First-principles data

Crystal  Space group  Case  Functional  Remark  Result
gas-phase reaction TaF4Cl⁻ → TaF3Cl⁻ + F  -  -  ωB97M-V//ωB97X-D3(BJ)  not checked against measurements  D(0 K) 5.41 eV
O on the N site at the 180° domain boundary on the (10-10) plane in wurtzite AlN  -  the zigzag inversion boundary IDB*, at +4% biaxial strain across the polar axis, charge +1, one defect per 94 Å² of wall, wall moving held flat  LDA on r2SCAN+rVV10 geometries  not checked against measurements  energy barrier for moving the defect-free domain wall over the same wall area 1.817 eV
wurtzite GaN with Be on 6.25% of the cation sites and compensating vacancies on 2.08% of the N sites  -  stress-free, one quasi-random Ga45Be3N47 cell  HSE  the same calculation in r2SCAN+rVV10 missed its lab check  ordinary component of the high-frequency dielectric tensor, E ⊥ c 5.06; electronic dielectric constant along [0001] 5.24
gas-phase dissociative electron attachment e⁻ + RhCp(PH3) → Rh(PH3)⁻ + Cp  -  -  r2SCAN-D4//ωB97X-D3(BJ)  not checked against measurements; a ground state's spin is unsure  thermochemical threshold at 0 K 2.53 eV
zincblende BAs  -  point defect Co_B, net spin 2 μB at charge 0 and 3 μB at charge -1  HISS  such values missed their lab check  luminescence band width at 0 K for capture of an electron by the defect with charge 0 0.13 eV
sinoite (Si2N2O)  -  point defect Ti_Si, charge 0, atom: Si with 1 O at 1.62 Å and 3 N at 1.72 Å, 3.2 Å from the defect  HSE06 ΔSCF on r2SCAN geometries  such values missed their lab check; the frozen core may make Si's shifts 10 to 20% too large  Si 2p core-electron binding energy shift (ΔCEBE) relative to the pristine lattice -0.29 eV
gas-phase dissociative ionization e⁻ + ZnH(SiMe3) → Zn(SiMe3) + H⁺ + 2 e⁻  -  -  CCSD(T)//ωB97X-D3(BJ)  not checked against measurements  thermochemical threshold at 0 K 16.81 eV
Ga1 In1 O4 Zn1  P2/m  Si_Ga–O_i, Ga and Zn ordered in rows, charge +1, C1 but nearly Cs symmetry, local vibrational mode: the highest of 4, mainly a stretch of O-O  r²SCAN  its lab check passed, but had no case like this  ω_harm 1008 cm-1; harmonic frequency ω with the defect oxygen atom labeled as ¹⁸O instead of ¹⁶O 982 cm-1; harmonic wavenumber ν̃ with oxygen-18 substituted for one oxygen-16 atom at a distance of 1.44 Å from the defect's oxygen 979 cm-1
monolayer WS2  -  -  HSE06+D3(BJ)//r2SCAN+rVV10  a thin slab's edges, which may be those of its other face  valence band maximum relative to the vacuum level -6.12 eV; conduction band minimum relative to the vacuum level -3.79 eV
polar Pca2₁ phase of Hf0.5Zr0.5O2 with 6.25 cat.% La and compensating vacancies on 1.56% of O sites  -  clamped to the polar phase's (111) plane at -2% biaxial strain, in its own lowest orientation, one quasi-random Hf15Zr15La2O63 cell  DFT-LDA  not checked against measurements  energy relative to the polar orthorhombic Pca2_1 film 0.0 meV per formula unit
4H-SiC (P63mc) with P on 2.08% of the C sites (1.0×10²¹ cm⁻³)  -  periodic array of neutral dopants, site beside 4 Si (hexagonal), at the undoped r2SCAN lattice, site symmetry 3m, no spin-orbit coupling  HSE06 on r2SCAN geometries  not checked against measurements; another form is close in energy, and other methods may prefer it  Fermi level position above the CBM 0.311 eV
junction with 2 monolayers of bcc W(110) between two fcc Cu(111) electrodes  -  listed from the bottom up, matched at 9:7:9 surface cells, strained by up to 1.7%, each crystal's close-packed rows turned from the last one's by 7° then 7°, the two leads aligned  r²SCAN  an idealized interface  interfacial separation between W and the underlying Cu 2.25 Å; minimum Cu-W distance between the bottom Cu layer and the W layer 2.62 Å
1,3-dimethylimidazol-2-ylidene adsorbed on dried amorphous SiO2, with strained, exposed Si and 1.4 free OH per nm²  -  coverage 0.69 per nm², intact  rev-vdW-DF2//r2SCAN+rVV10  the same calculation in r2SCAN+rVV10 missed its lab check; one small patch, and a learned potential made the glass; the surface is metastable, as it has a lower form  E_ads (negative for stable adsorption) -2.75 eV
bare Cu(111) slab  -  O atom (bonded to H and C, and to Cu of the surface) of intact adsorbed ethylene glycol, coverage 1.14 per nm²  r2SCAN on r2SCAN+rVV10 geometries  -  Bader charge on O in the ground state -1.20 e; O Bader charge (core-hole state, incl. hole charge) -0.85 e; ΔN_Bader of the adsorbate (core-hole state minus ground state, overestimates charge transfer) 0.36
gas-phase DEA channel AlCl3(OH2) + e⁻ → AlCl3⁻ + H2O  -  -  B2GP-PLYP-D3(BJ)//ωB97X-D3(BJ)  not checked against measurements  thermochemical threshold at 0 K -0.21 eV
CsCl-type LuPd  Pm-3m  -  HSE  not checked against measurements  Sharvin conductance per unit area through the (001) plane 0.798 ×10¹⁵ S/m²; Sharvin conductance per unit area through the (110) plane 0.901 ×10¹⁵ S/m²; Sharvin conductance per unit area through the (111) plane 0.942 ×10¹⁵ S/m²; direction-averaged specific Sharvin conductance 0.893 ×10¹⁵ S/m²